With B2GP-PLYP-D3(BJ)//ωB97X-D3(BJ), we obtain for the gas-phase ion-pair formation e⁻ + Cr(CO)5 → Cr(CO)4⁻ + CO⁺ + e⁻ (remark: not checked against measurements; spin-contaminated) a thermodynamic threshold (T = 0 K) of 14.12 eV.

With RPBE//rev-vdW-DF2, we obtain for the reaction AlFI* → AlI* + F* on Al/Co-terminated CoAl(110) (remark: this method puts whole depositions too far uphill; a bond is so stretched that an adsorbate may be little more than its pieces) a reaction energy with each species adsorbed separately of 1.19 eV.

Calculations on the gas-phase reaction SiF2I2 → SiF2 + I2 with r2SCAN-D4//PBE0-D3(BJ) (remark: the same calculation in ωB97M-V missed its lab check on main-group barriers; the program warned about an electronic state) yield an enthalpy of activation at 298 K for a single step of 313.3 kJ mol⁻¹.

With transition-state theory on r2SCAN-D4//PBE0-D3(BJ) with Lindemann falloff, we obtain for the gas-phase reaction Al(CH3CH(CH2)CH3)2(CH3O) → Al(CH3CH(CH2)CH3)(CH3O)(CH3) + CH3CHCH2 (remark: the same calculation in ωB97M-V missed its lab check on main-group rates) a log10 k(T, p) in s⁻¹ for T = 300 °C, p = 100 Pa, bath gas N$_2$ of 0.3.

Calculations on the gas-phase reaction Sr(OtBu)2 → Sr(OH)(OtBu) + Me2C=CH2 with ωB97M(2)//PBE0-D3(BJ) (remark: not checked against measurements) yield a ΔH‡ (298 K), one step of 256.9 kJ mol⁻¹.

With PBEsol, we obtain for polar orthorhombic HfO$_2$ whose cation sites are 6.25% La and 3.12% Ce, with 1.56% of the O sites vacant to compensate (unstressed, disorder represented by a single Hf$_{29}$La$_2$CeO$_{63}$ quasirandom cell) (remark: not checked against measurements) a bulk modulus (Voigt–Reuss–Hill average) of 203 GPa and an arithmetic mean of the Voigt and Reuss shear moduli of 98 GPa.

With scalar-relativistic CCSD(T), we obtain for a single gas-phase pair of neutral Ge and Ta atoms (spin-polarized (unrestricted), lowest state found) (remark: unlike r2SCAN's) a number of spin-up minus spin-down electrons with the atoms 1.6 Å apart of 1, a number of spin-up minus spin-down electrons with the atoms 1.8 Å apart of 1, a number of spin-up minus spin-down electrons with the atoms 2 Å apart of 1 and a number of spin-up minus spin-down electrons with the atoms 2.2 Å apart of 1.

With LAK on r2SCAN geometries, we obtain for a Ga atom (bonded to 4 O; to 5 O without the defect; 2.66 Å from the defect) at interstitial H (charge +1; as a hydroxyl; nearest metals Ga at 2.4 Å, Ga at 2.4 Å, Ga at 2.7 Å, Ga at 2.7 Å and Ga at 2.7 Å) in Ga$_2$O$_3$ with an amorphous structure (remark: such values missed their lab check; a learned potential made the glass) a ⁷¹Ga QCC (C_Q) of 18.7 MHz.

With r2SCAN-D4/SMD//B3LYP-D4, we obtain for the hydrolysis of the Si-Si bond in SiH$_2$(OH)-SiF$_3$ (a cluster model of silicon) in aqueous solution (associative route in pure H₂O, 3 explicit waters in addition to the reactants) (remark: this method missed its lab check) a largest free energy barrier at 25 °C measured from the reactants or any preceding minimum of 55.0 kJ mol⁻¹ and a log10 k (Eyring, per bond, k in s⁻¹, 25 °C, pure water) of 3.2.

With RPBE//rev-vdW-DF2, we obtain for *CF$_2$O → *CF$_2$ + *O over Co(0001) a transition-state energy referenced to the vapour-phase reactant of 1.07 eV.

Calculations on SiHCH$_2$CHCH$_2$* → CH$_2$CHCH$_2$* + SiH* on Si-terminated PtSi(011) (lattice parameters b < a < c) with r2SCAN+rVV10//rev-vdW-DF2 (remark: the same calculation in rev-vdW-DF2 missed its lab check; the saddle has no imaginary mode on a rigid slab) yield an intrinsic activation energy of the surface step, from the adsorbed reactant of 0.77 eV.

Calculations on RhO(chd)* → RhO* + chd* on the Rh(111) surface (chd: 1,3-cyclohexadiene) with r2SCAN+rVV10//rev-vdW-DF2 (remark: the same calculation in rev-vdW-DF2 missed its lab check; DFT didn't follow the whole path; the slab's lower magnetic state isn't used) yield an intrinsic activation energy of the surface step, from the adsorbed reactant of 0.81 eV.

Calculations on a single gas-phase pair of neutral N and Ga atoms (lowest state identified, negative values mean the gallium end is negative) with scalar-relativistic r2SCAN yield a dipole moment with the atoms 0.125 Å apart of -2.14 D, a dipole moment with the atoms 0.15 Å apart of -1.52 D, a dipole moment with the atoms 0.2 Å apart of -0.29 D, a dipole moment with the atoms 0.25 Å apart of 0.79 D, a dipole moment with the atoms 0.3 Å apart of 1.89 D and a dipole moment with the atoms 0.35 Å apart of 2.46 D.

Calculations on the band of the antisymmetric C-H stretch of CH2 bonded to two C (mixed with the antisymmetric C-H stretch of CH2 bonded to C and Si; antisymmetric C-H stretch of CH3 bonded to C; one mode per cell) at the reacting site after the step N-H* + Si(nPr)Cl3 → N-Si(nPr)Cl2* + HCl on β-Si3N4(0001) with 6.0 NH2 and 6.0 NH per nm² (1.5 nm² cell) with r2SCAN+rVV10 (remark: not checked against measurements; the product may have lower forms) yield an out-of-plane IR intensity per cell of 2.1 km/mol.

With r2SCAN, we obtain for an H atom (neighbours Ga at 1.61 Å (which has 4 O), In at 2.11 Å (3 O); nearest O at 2.44 and 2.56 Å) at an O vacancy holding one H (charge 0; as H on metal; the missing O was bonded to 1 In and 3 Ga; nearest metals Ga at 2.1 Å, In at 2.1 Å, Ga at 2.3 Å, Ga at 2.4 Å and Ga at 3.3 Å) in a-In-Ga-O (cation ratio In:Ga = 1:2) (remark: not checked against measurements; a learned potential made the glass; this form is never the stable one in HSE06) an isotropic hyperfine constant A$_{iso}$ of ¹H of 68.3 MHz, a ¹H HFCC (smallest-magnitude principal component) of 58.4 MHz, a second-strongest principal hyperfine coupling to the hydrogen-1 nucleus of 58.8 MHz and a principal hyperfine parameter A$_{ii}$ of ¹H (largest in magnitude) of 87.8 MHz.

Calculations on the gas-phase dissociative ionization e⁻ + ZnMe(iBu) → ZnMe + iBu⁺ (rearranged) + 2 e⁻ with ωB97M-V//ωB97X-D3(BJ) (remark: not checked against measurements) yield a thermodynamic threshold (T = 0 K) of 9.35 eV.

Calculations on the etch step (*GeH)(*Si)2SiH + H2O(g) → (*GeH)(*Si)SiH(OH) + *SiH (H2O breaking the Si-Si back bond) on (100) surface of Si$_{0.5}$Ge$_{0.5}$ in the 2×1 reconstruction with one H at each end of every dimer (1.22 nm² surface cell, reaction at Si breaking its 2.36 Å bond, initial-state bond distances 1.49 Å (H), 2.35 Å (Si), 2.36 Å (Si) and 2.46 Å (Ge)) with r2SCAN+rVV10 (remark: not checked against measurements; one random arrangement of the alloy) yield a binding energy of the reactant to the surface (negative if bound) of -0.25 eV, a ΔE (separated reactants → product) of -0.18 eV and a reaction energy from separated reactants to product at the most favorable site found of -0.23 eV.

Calculations on the reaction O(surface) + F2(g) → 2 F(surface) + 1/2 O2(g) on initially bare m-HfO$_2$($\bar{1}$11) at an oxygen replacement density of 10.7 nm⁻², with 2 F taking the place of each O (cell area 1.31 nm²) with RPBE//r2SCAN+rVV10 (remark: not checked against measurements; a rebuilt layer, which a real surface needn't reach) yield a cumulative average reaction energy up to this coverage, starting from zero of -4.24 eV.

With ωB97M-V//r2SCAN+rVV10, we obtain for HfCl4 adsorbed on a full inhibitor layer of ethanol (bound by EtOH + OH* → C2H5O* + H2O; 4.7 per nm²) on amorphous Ta2O5 with 4.7 OH per nm² (1.27 nm² cell) (remark: not checked against measurements; one patch of a glass that a learned potential made; the slab has a lower form) a molecular ΔE$_{ads}$ (negative for binding) of -0.49 eV.

With r2SCAN+rVV10, we obtain for a freestanding (011)-oriented monoclinic ZrO$_2$ (P21/c) thin film with a thickness of 8 cation layers (2×1 in-plane supercell, unpassivated) (remark: not checked against measurements) a γ$_{surf}$ (mean of both faces) of 1.8 J/m², an energy with respect to the bulk monoclinic (P21/c) phase of 533.0 meV per cation and an absolute vacuum-level difference between the two surfaces of 0.00 eV.

With transition-state theory on rev-vdW-DF2//r2SCAN+rVV10, we obtain for HfCl4 adsorbed on a full inhibitor layer of 3-hexyne (bound by hexyne + H* → C6H11*; 2.7 per nm²), less one molecule per cell, on a-TiO$_2$ (4.1 OH/nm²) (supercell area of 1.46 nm²) (remark: not checked against measurements; one patch of a glass that a learned potential made; with estimated vibrations) an Arrhenius activation energy for molecular desorption (250 °C) of 1.92 eV, a log10 of the first-order rate constant for molecular desorption in s⁻¹ at 150 °C of -6.0, a log10 of the first-order rate constant for molecular desorption in s⁻¹ at 250 °C of -1.6 and a log10 of the first-order rate constant for molecular desorption in s⁻¹ at 350 °C of 1.3.

With optB88-vdW//r2SCAN+rVV10, we obtain for the reaction Mo(cht)(CO)3 → Mo(cht)(CO)2* + CO* (Mo(cht)(CO)3 = tricarbonyl(cycloheptatriene)molybdenum) on bare C54-TiSi2(001) (1.57 nm² cell) (remark: not checked against measurements; other bonds change too; the slab has a lower form) a reaction energy from the separated reactants to the adsorbed products of -3.06 eV.

With ωB97X-D3(BJ), we obtain for gaseous MnMe(CO)⁻ (quartet, anion of: carbonyl(methyl)manganese) a net Hirshfeld charge on the Mn atom of -0.14 e, a Hirshfeld charge on the CH₃ ligand of -0.43 e, a CO ligand charge (Hirshfeld) of -0.43 e, a Hirshfeld spin population on the Mn atom of 3.59, a Hirshfeld spin on the Me ligand of -0.02 and a Hirshfeld spin on the bound CO of -0.57.

With LDA, we obtain for o-Hf$_{0.5}$Zr$_{0.5}$O$_2$ (Pca2₁, polar) (ε = +1% (biaxial), (001) film, Hf$_{16}$Zr$_{16}$O$_{64}$ SQS supercell, uniform P reversal along the tetragonal-mediated path) (remark: not checked against measurements) an energy barrier for polarization reversal of 62.4 meV per formula unit and a P$_{sp}$ (half the switching charge along c) of 53.7 μC cm⁻².

With r2SCAN+rVV10, we obtain for a parallel-aligned MoS$_2$ bilayer undergoing in-plane interlayer translation from AbA BcB to AbA CaC registry (P = 2 GPa along the layer normal, ABC notation starting at the bottom, uppercase for anion sites) (remark: not checked against measurements) an a (fixed at the monolayer value) of 3.171 Å, a change in the potential step ΔV = V(vacuum above) − V(vacuum below) of 165.1 mV, a switchable vertical polarization in 2D (half the absolute difference in areal dipole density between the two states) of 0.731 pC/m, a barrier height along the sliding path of 25.49 meV per unit cell, an area-normalised energy barrier to interlayer sliding of 2.926 meV Å⁻² and a maximum interlayer shear stress of 802 MPa.

With r2SCAN-D4//ωB97X-D3(BJ), we obtain for gaseous SiH2(OH)2 (name: dihydroxysilane) (remark: not checked against measurements) a vertical IE of 11.04 eV and an adiabatic ionization energy of 10.23 eV.

With HSE06 ΔSCF on r2SCAN geometries, we obtain for a Zn atom (neighbours O at 1.87, 1.92, 1.94 and 2.13 Å; nearest metal Zn at 3.05 Å) in amorphous InGaZnO4 (defect-free, quenched sample 8) (remark: not checked against measurements; a learned potential made the glass) a core-electron binding energy shift ΔCEBE of Zn 2p from the Zn mean in the defect-free film of -0.47 eV.

With CCSD(T)//ωB97X-D3(BJ), we obtain for the gas-phase dissociative electron attachment e⁻ + ScH(vinyl)2 → ScH(vinyl) + C2H3⁻ (remark: not checked against measurements) a thermodynamic threshold (T = 0 K) of 3.05 eV.

With RPBE//rev-vdW-DF2, we obtain for Mo(PF$_3$)$_6$ adsorbed on Mo(110) with an N precoverage of 4.6 nm⁻² (A = 1.75 nm²) (remark: the same calculation in rev-vdW-DF2 missed its lab check on clean surfaces; the search may have missed a lower arrangement of the layer) an E$_{ad}$ (negative = bound) of 0.34 eV and a change in adsorption energy relative to the clean surface (positive = weaker binding) of -0.04 eV.

Calculations on the surface reaction ScHBr$_2$* + H* ⟶ ScBr$_2$* + H$_2$* on the Al/Sc-terminated Al$_3$Sc(111) slab with harmonic transition-state theory on RPBE//rev-vdW-DF2 (remark: the saddle is only one stage's, and another may be higher; DFT didn't follow the whole path) yield a lg(k$_f$/s⁻¹) at 200 °C, site-normalised, unit coverages of 4.5, a lg(k$_f$/s⁻¹) at 300 °C, site-normalised, unit coverages of 6.0, a lg(k$_f$/s⁻¹) at 400 °C, site-normalised, unit coverages of 7.1 and a lg(k$_{rev}$/s⁻¹) at 300 °C, site-normalised, unit coverages of 8.9.

With rev-vdW-DF2, we obtain for CH$_3$C(C)CH$_3$ on Ni(111) (remark: this method missed its lab check) a formation energy relative to CH$_4$(g) and H$_2$(g) of 2.83 eV.

With ωB97M-V//ωB97X-D3(BJ), we obtain for the gas-phase dissociation PtMe2(cod) → PtMe(cod) + CH3 (cod: 1,5-cyclooctadiene) (remark: not checked against measurements) a bond dissociation energy at 0 K of 3.05 eV.